Computed values

Bi2RuTiO6 (space group P4/mmm, tetragonal)
functional: DFT (PBE)
magnetization M: 0.03 Bohr magnetons per atom

Mn6Pt5Cu (space group Pmmm, orthorhombic), -2.4% biaxial strain parallel to (010)
functional: DFT (PBEsol)
magnetization M: 2.10 Bohr magnetons per atom

half-Heusler ErNiSb (space group F-43m, cubic), -2.25% biaxial strain parallel to (001)
functional: DFT-LDA
magnetization M: 0.93 Bohr magnetons per atom

Fe4N (space group Pm-3m)
functional: r2SCAN meta-GGA
magnetization M: 2.12 Bohr magnetons per atom
lab value: saturation moment per atom = 1.77 μB (γ′, antiperovskite, 0 K)